crystal; symmetry; system; method; result
MoRuCo; P6₃/mmc, no. 194; +2.25% uniaxial strain parallel to [11̄00]; DFT (PBEsol); "density of states within about 0.2 eV of the Fermi energy 0.673 states/eV per atom; total energy per atom referenced to zero strain 7.886 meV atom⁻¹; σ_uniaxial (tensile > 0) 8.734 GPa"
RuNiAl₂; P4/mmm, no. 123; +2% biaxial strain parallel to (100); DFT (PBEsol); "density of states within about 0.2 eV of the Fermi energy 0.260 states/eV per atom; mean carrier speed at the Fermi energy 5.734 10⁵ m/s; total energy per atom referenced to zero strain 11.62 meV atom⁻¹; ⟨σ∥⟩ (tension positive) 7.276 GPa"
Hf3Cr2C2N3; R3m; -; r2SCAN meta-GGA; "density of states within about 0.2 eV of the Fermi energy 0.272 states/eV per atom; spin polarization near the Fermi level 24.29 %; maximum local spin moment 2.753 μ_B"
Ni₂Pd₂In₅Bi; P3m1, no. 156; -; r2SCAN meta-GGA; density of states within about 0.2 eV of the Fermi energy 0.397 states/eV per atom
Ca3ZnO; Pm-3m; -; AM05; "density of states within about 0.2 eV of the Fermi energy 0.651 states/eV per atom; modulus of rigidity (Hill average) 37.59 GPa; modulus of elasticity (Hill average) 91.51 GPa; second-order elastic constant C11 90.49 GPa; second-order elastic constant C12 35.67 GPa; second-order elastic constant C44 46.44 GPa"
W₄Mn₃; R3̄m, no. 166; -; HSE06 hybrid DFT; "density of states within about 0.2 eV of the Fermi energy 0.422 states/eV per atom; spin polarization near the Fermi level -17.26 %; maximum local spin moment 3.962 μ_B"
Ti₄TaCrGe₄; P3m1, no. 156; -; DFT-LDA; "density of states within about 0.2 eV of the Fermi energy 0.846 states/eV per atom; spin polarization near the Fermi level 2.29 %; maximum local spin moment 1.347 μ_B"
TiCo; Pm3̄m, no. 221; -3.6% uniaxial strain parallel to [111]; DFT (PBEsol); "density of states within about 0.2 eV of the Fermi energy 1.198 states/eV per atom; mean carrier speed at the Fermi energy 3.201 10⁵ m/s; spin polarization near the Fermi level 5.33 %; magnetocrystalline anisotropy energy (positive for an easy axis) 0.001 meV atom⁻¹; K_MCA (> 0 for an easy axis) 0.019 MJ/m³; orbital contribution to the magnetic moment of the most magnetic element 0.024 μ_B"
Sc4Ru; I4/m; -; DFT (PBEsol); density of states within about 0.2 eV of the Fermi energy 1.097 states/eV per atom
YPt₂B₂C; I4/mmm, no. 139; -2% uniaxial strain parallel to [001]; r2SCAN meta-GGA; "density of states within about 0.2 eV of the Fermi energy 0.333 states/eV per atom; total energy per atom referenced to zero strain 5.175 meV atom⁻¹; σ_uniaxial (tensile > 0) -6.188 GPa"
Hf₂OCl₅; I4/mmm, no. 139; under biaxial strain of +2% in the (001) plane, other dimensions fixed; r2SCAN meta-GGA; "density of states within about 0.2 eV of the Fermi energy 0.343 states/eV per atom; total energy per atom referenced to zero strain 9.996 meV atom⁻¹; ⟨σ∥⟩ (tension positive) 2.896 GPa"
Pt₇Pd; Fm3̄m, no. 225; pressurized to 3 GPa; HSE06 hybrid DFT; density of states within about 0.2 eV of the Fermi energy 0.981 states/eV per atom
BaPdAuGa; R3m, no. 160; fixed BaPdCuGa cell; DFT-LDA; "density of states within about 0.2 eV of the Fermi energy 0.547 states/eV per atom; mean carrier speed at the Fermi energy 5.676 10⁵ m/s"
Ta₂WB₆; R3̄m, no. 166; -1% uniaxial strain parallel to [112̄0]; LAK; density of states within about 0.2 eV of the Fermi energy 0.329 states/eV per atom
VPdCoNi; Pmmm, no. 47; -; DFT-LDA; "density of states within about 0.2 eV of the Fermi energy 0.896 states/eV per atom; mean carrier speed at the Fermi energy 1.855 10⁵ m/s; modulus of rigidity (Hill average) 130.2 GPa; modulus of elasticity (Hill average) 335.6 GPa; Voigt-Reuss-Hill Poisson ratio ν_VRH 0.289; polycrystalline longitudinal elastic wave velocity vl 6.632 km/s"
AuS; Fm3̄m, no. 225; -; r2SCAN+D3(BJ); "density of states within about 0.2 eV of the Fermi energy 0.428 states/eV per atom; mean carrier speed at the Fermi energy 10.37 10⁵ m/s"